Simulation summary

Q: What does r2SCAN give for NaAgRhF6 (space group No. 102)?
A: The worst-axis ρ_0λ is 267 ×10⁻¹⁶ Ω m² and the spin polarisation of the current is -100 %.

Task: estimate the r2SCAN result for V4MoIr5 (space group No. 123).
Answer: worst-axis ρ_0λ 12.6 ×10⁻¹⁶ Ω m² and spin polarisation of the current 6 %

Q: What does r2SCAN give for Hf3Ti3CoAs2 (space group No. 189)?
A: The worst-axis ρ_0λ is 39.7 ×10⁻¹⁶ Ω m².

Q: What does r2SCAN give for Ba2Ag3Sn (space group Fmmm)?
A: The worst-axis ρ_0λ is 120 ×10⁻¹⁶ Ω m².

Q: What does r2SCAN give for Co2P (space group No. 6)?
A: The worst-axis ρ_0λ is 189 ×10⁻¹⁶ Ω m².

Q: What does r2SCAN give for ordered Ba0.5Ca0.5 (space group No. 51)?
A: The worst-axis ρ_0λ is 112 ×10⁻¹⁶ Ω m² and the spin polarisation of the current is 56 %.

Q: What does r2SCAN give for YbHg3 (space group P63/mmc)?
A: The worst-axis ρ_0λ is 12.9 ×10⁻¹⁶ Ω m².

Task: estimate the r2SCAN result for SrCu3As2 (space group No. 12).
Answer: worst-axis ρ_0λ 56.5 ×10⁻¹⁶ Ω m²

Task: estimate the r2SCAN result for CrZn5 (space group No. 65).
Answer: worst-axis ρ_0λ 15.8 ×10⁻¹⁶ Ω m²

Q: What does r2SCAN give for CaNiRuGa2 (space group No. 119)?
A: The worst-axis ρ_0λ is 128 ×10⁻¹⁶ Ω m².

Task: estimate the r2SCAN result for CaPd3PtB (space group P6/mmm).
Answer: worst-axis ρ_0λ 22.6 ×10⁻¹⁶ Ω m²

Task: estimate the r2SCAN result for Sr2Pd2Sn (space group No. 15).
Answer: worst-axis ρ_0λ 31.0 ×10⁻¹⁶ Ω m²